Calculated properties

crystal, symmetry, system, theory, remark, "overall reaction energy, normalised to the number of atoms removed [eV]"
amorphous ZrF4, -, "reaction Zr* + 4 F* + 3 C2H6(g) → Zr vacancy + ZrF(C2H5)3(g) + 3 HF(g) at a top Zr atom (originally bonded to 6 F), 1.39 nm² supercell", ωB97M-V//r2SCAN+rVV10, r2SCAN+rVV10 missed its lab check on which materials etch; one site of one small amorphous model, 10.49
α-AlF3(01-12) with an added AlF3 monomer, -, "reaction Al* + 3 F* + 2 CF3COOH(g) → AlF(CF3COO)2(g) + 2 HF(g) at the added Al atom (originally bonded to 5 F), 1.92 nm² supercell", HSE06-D3(BJ)//r2SCAN+rVV10, r2SCAN+rVV10 missed its lab check on which materials etch, 3.12
m-ZrO2(-111) fluorinated to 18.0 F per nm², -, "reaction Zr* + 4 F* + 4 CF3COOH(g) → Zr vacancy + Zr(CF3COO)4(g) + 4 HF(g) at a top Zr atom (originally bonded to 6 F; already out on the surface, 6.4 Å from its lattice site), surface: rebuilt, cell area: 1.33 nm²", r2SCAN+rVV10, "this method missed its lab check on which materials etch; the surface has many rebuilt forms, and lower ones may exist; the surface is metastable, as it has a lower form", 3.28
LaCl3 (10-10) surface, -, "reaction La* + 3 Cl* + H2O(g) → La vacancy + LaCl2(OH)(g) + HCl(g) at a top La atom (originally bonded to 8 Cl), 1.96 nm² supercell", ωB97M-V//r2SCAN+rVV10, r2SCAN+rVV10 missed its lab check on which materials etch, 5.93
bulk GaF3, R-3c, etch reaction GaF3(s) + CO(g) → GaF3(CO)(g), ωB97M-V//r2SCAN+rVV10, only r2SCAN+rVV10 has a lab check's verdict, 2.24
SnF4 (001) surface, -, "reaction Sn* + 4 F* + 4 HCOOH(g) → Sn vacancy + Sn(HCOO)4(g) + 4 HF(g) at a top Sn atom (originally bonded to 6 F), 1.65 nm² supercell", r2SCAN+rVV10, this method missed its lab check on which materials etch, 4.00
CdF2 (111) surface, -, "reaction Cd* + 2 F* + 2 Si(CH3)3(OCH3)(g) → Cd vacancy + Cd(OCH3)2(g) + 2 SiF(CH3)3(g) at a top Cd atom (originally bonded to 7 F), 1.50 nm² supercell", rev-vdW-DF2//r2SCAN+rVV10, r2SCAN+rVV10 missed its lab check on which materials etch, 3.52
(100) surface of HfF4 with one extra HfF4 unit, -, "reaction Hf* + 4 F* + 4 Zn(C2H5)2(g) → Hf(C2H5)4(g) + 4 ZnF(C2H5)(g) at the added Hf atom (originally bonded to 6 F), 1.52 nm² supercell", ωB97M-V//r2SCAN+rVV10, r2SCAN+rVV10 missed its lab check on which materials etch, 7.06
MgF2 (110) surface, -, "reaction Mg* + 2 F* + NH3(g) → Mg vacancy + MgF(NH2)(g) + HF(g) at a top Mg atom (originally bonded to 5 F), 1.58 nm² supercell", RPBE//r2SCAN+rVV10, r2SCAN+rVV10 missed its lab check on which materials etch, 5.67